Calculated properties

We ran r2SCAN meta-GGA on SrNb2O6 in P-31m (-2.4% biaxial strain in the (0001) plane, other dimensions held) (remark: doubtful) and found that its hole mass (harmonic mean over directions) is 1.298 m_e. When KAu₂PSe₄ in I222 is calculated with DFT (PBEsol), the formation energy is -0.31 eV/atom.